trigonal CdBeO2 [#156] by HSE06 -> calculated bandgap 0.55 eV
NaVO2 [R-3m], +1.5% biaxial strain in the (001) plane by PBE+U (remark: not the ground state) -> magnetic moment 0.50 Bohr magnetons per atom
orthorhombic Ti3Hf2N5 [#71] by PET-OMAD-S (machine-learned potential) -> volume per atom 10.2 Å3/atom
monoclinic Ta2LuYO8 [#3] by LDA (remark: doubtful: it includes the strain energy of another functional's geometry) -> ΔE_f -3.60 eV/atom
monoclinic Sn4Se5S3 [#8], -2% (010) biaxial strain by r2SCAN -> volume per atom 25.1 Å3/atom
rhombohedral GeSc2Te4 [#160] by r2SCAN+rVV10 -> crystallographic density D_x 5.429 g/cm3, mean nearest-neighbour (NN) spacing 2.847 angstrom, length of lattice vector a 4.089 angstrom, unit-cell parameter c 42.65 angstrom, ⟨d_NN⟩ (Sc site, 6-fold coordination) 2.932 angstrom
rhombohedral MgCa3LiB3N6 [#166], biaxially strained by +3.6% in the (0001) plane, cell otherwise fixed by SevenNet-l3i5+D3(BJ) (machine-learned potential) -> elastic strain energy 18.77 meV per atom, mean biaxial stress (tension positive) 6.468 GPa
trigonal Al2GaYN4 [#156], with the lattice vectors of ScGaAl2N4 by PBE -> lowest zone-center optical phonon frequency (negative if imaginary) 60.16 1/cm